DFT results

NV⁻ center in diamond with 0.55% ¹³C under (+0.5, +0.5, 0)% strain
functional: PBE (216 sites) and PyCCE
nuclear-spin quantum memories per color center: 0.194
inhomogeneous spin coherence time: 3.59 µs
Hahn-echo coherence time T_2: 1.79 ms

NV⁻ in 3C-SiC at (+1.5, −0.5, 0)% strain, 2.2% ¹³C and 4.7% ²⁹Si
functional: PBE (216 sites) and PyCCE
nuclear-spin quantum memories per color center: 0.835
inhomogeneous spin coherence time: 0.507 µs
Hahn-echo coherence time T_2: 1.22 ms